First-principles data

H interstitial in amorphous In-Ga-Zn-O (In:Ga:Zn = 4:2:3) (mean over sites) was studied in HSE06 + transition-state theory with r2SCAN prefactors (remark: a learned potential made the glass; not checked against measurements; in r2SCAN it would probably ionise first at some sites), where its log10 of the lowest-barrier hop's rate per second (charge -1, H moves among the metals, at 100 °C) equals 2.8, its log10 of the lowest-barrier hop's rate per second (charge -1, H moves among the metals, at 250 °C) equals 5.7 and its log10 of the lowest-barrier hop's rate per second (charge -1, H moves among the metals, at 400 °C) equals 7.4.
Within r2SCAN-D4//ωB97X-D3(BJ), the gas-phase dissociative electron attachment e⁻ + RhCp(PMe3) → Rh(PMe3) + Cp⁻ (remark: not checked against measurements; a ground state's spin is unsure) is found to have a thermochemical threshold energy at 0 K of 1.37 eV.
An O atom (bonded to 1 In, 1 Ga and 1 Zn; 3.59 Å from the defect) at an O vacancy holding one H (charge -1; as H on metal; the missing O was bonded to 3 In; nearest metals In at 2.0 Å, In at 2.6 Å, In at 2.9 Å, Zn at 3.1 Å and In at 3.6 Å) in InGaZnO4 (amorphous, low density, 4.75 g/cm³) was studied in LAK on r2SCAN geometries (remark: such values missed their lab check; a learned potential made the glass; metals trap two of the electrons, and in HSE06 such forms are almost never as stable as charge +1; the sign means little, as η is near 1), where its quadrupole coupling C_Q of ¹⁷O equals 5.22 MHz.
A Ni interstitial in cubic gallium(III) arsenide (neutral) was studied in DFT (r2SCAN), where its distance from Ni to As (the 3 nearest As) equals 2.39 Å, its stretching force constant between Ni and As (the 3 nearest As) equals 3.2 eV/Å², its distance from Ni to Ga (the 3 nearest Ga) equals 2.42 Å and its stretching force constant between Ni and Ga (the 3 nearest Ga) equals 2.7 eV/Å².
Within HSE06 ΔSCF on r2SCAN geometries, an O atom (neighbours Zn at 1.94 Å (which has 3 O), Zn at 1.97 Å (4 O), Zn at 1.99 Å (4 O), Zn at 2.00 Å (4 O); 3.18 Å from the defect) at an O vacancy (charge 0; the missing O was bonded to 1 In, 1 Ga and 2 Zn; nearest metals Ga at 1.8 Å, Zn at 1.9 Å, Zn at 2.4 Å, In at 2.5 Å and In at 3.4 Å) in amorphous In-Ga-Zn oxide (In:Ga:Zn = 3:1:2) (remark: not checked against measurements; a learned potential made the glass) is found to have a core-level O 1s binding-energy shift (relative to its element's mean in the defect-free film) of 0.20 eV.
Within ωB97X-D3(BJ), the reactant complex of the gas-phase oxygen transfer Co(CO)2(NO) + N2O → CoO(CO)2(NO) + N2 (singlet) (remark: spin-contaminated) is found to have a N-O distance (bond that the reaction breaks) of 1.18 Å, a N-O Mayer bond order (bond that the reaction breaks) of 1.86, a Co-O distance (bond that the reaction forms) of 4.34 Å and a Co-O Mayer bond order (bond that the reaction forms) of 0.00.
Within PBE0-D3(BJ)//ωB97X-D3(BJ), the gas-phase dissociative electron attachment e⁻ + SiH3(OMe) → SiH3⁻ + OCH3 (remark: not checked against measurements) is found to have a thermochemical threshold energy at 0 K of 3.08 eV.
sphalerite-type GaN with Ca and Zr occupying 16.7% and 16.7% of the cation sublattice, respectively (stress-free, one quasi-random Ga32Ca8Zr8N48 cell) was studied in r2SCAN+rVV10 (remark: not checked against measurements), where its lattice constant a equals 4.692 Å.
Within r2SCAN+rVV10, anatase TiO2 co-doped with 1 Al on Ti and 1 Cl on O sites per 8 formula units (lowest arrangement found, stress-free, space group P1, the ideal anatase cell's axes a ≤ b) (remark: not checked against measurements; includes local shifts around the defects) is found to have a mean polar displacement of Ti along a of 0.042 Å, a mean polar displacement of Ti along b of 0.023 Å and a mean polar displacement of Ti along c of 0.053 Å.
Within LAK on r2SCAN geometries, a Zn atom (bonded to 5 O; 3.90 Å from the defect) at an O vacancy holding two H (charge 0; as two H on metals; the missing O was bonded to 2 In and 1 Ga; nearest metals In at 1.8 Å, Ga at 1.8 Å, In at 2.3 Å, Ga at 3.1 Å and Ga at 3.2 Å) in amorphous In-Ga-Zn-O (In:Ga:Zn = 1:3:2) (remark: such values missed their lab check; a learned potential made the glass) is found to have a quadrupole coupling C_Q of ⁶⁷Zn of -14.0 MHz.
Within r2SCAN+rVV10, a slab model of the orthorhombic Pca21 HfO2 (010) surface (free-standing, 8 cation layers) (polar axis c, with 2 × (O replaced by 2 F) on each face per 26 Å² cell) (remark: not checked against measurements) is found to have a surface energy (mean of both faces, relative to the crystal and free HF and H2O at 0 K) of -1.03 J/m², an energy relative to the bulk monoclinic (P21/c) phase and free HF and H2O at 0 K of -166.8 meV per cation, an energy of the crystal that it was cut from relative to the bulk monoclinic (P21/c) phase of 44.8 meV per cation, an energy change from the bare film (per O replaced by 2 F, taking up HF and giving off H2O, negative if favorable) of -2.760 eV, a magnitude of the difference between its faces' vacuum levels of 0.00 eV and a change in ionisation energy from the bare film (from the bulk band edge, mean of both faces) of -0.08 eV.
gaseous Al2Cl6⁻ (doublet, rearranged, anion of: aluminium trichloride dimer) was studied in ωB97X-D3(BJ), where its zero-point energy equals 0.267 eV, its lowest harmonic wavenumber equals 18 cm-1 and its highest harmonic wavenumber equals 553 cm-1.
the splitting of surface-bound SiHOC(CH3)(CHC(CH3)(O)) into surface-bound SiOC(CH3)(CHC(CH3)(O)) and one H adatom on the CsCl-type RuSi(110) slab terminated by Ru and Si was studied in r2SCAN+rVV10//rev-vdW-DF2 (remark: not checked against measurements), where its reaction energy (each species adsorbed separately) equals 0.25 eV.
A Mn-for-Si substitution in 4H-carborundum in P63mc (4H polytype, charge +1, spin 1, on the hexagonal site of Si, about C3v symmetry, nucleus: C with 4 Si at 1.88 to 1.89 Å, 3.62 Å from the atom with the most spin, mean of 3 alike) was studied in r2SCAN on HSE06 geometries (remark: may be spin-contaminated), where its net spin on the atom (in its Voronoi cell) equals 0.000 electrons.
the gas-phase reaction Mg(dmap)2 → Mg(dmap) + dmap (dmap: 1-dimethylamino-2-propoxo) was studied in PBE0-D3(BJ), where its Mg-O distance to the leaving ligand in the reactant equals 1.879 Å, its Mg-N distance to the leaving ligand in the reactant equals 2.173 Å, its total Wiberg-Mayer bond order to the leaving ligand equals 0.35, its Bader charge on the leaving ligand in the reactant equals -0.86 e and its electronic dissociation energy to unrelaxed fragments equals 508 kJ/mol.
Within DFT (r2SCAN), Mn at the Cu(111)/N-terminated wurtzite AlN(000-1) coincidence interface (substituting for Cu 0.8 Å from the interface plane, one solute atom per 0.72 nm², matched at 13:9 surface cells, rotated by 13.9°, AlN strained by -2.2% and -2.2%) (remark: not checked against measurements; an idealized interface, with no sites tried inside the AlN) is found to have a segregation energy from a substitutional site in bulk Cu (negative if bound) of -1.10 eV.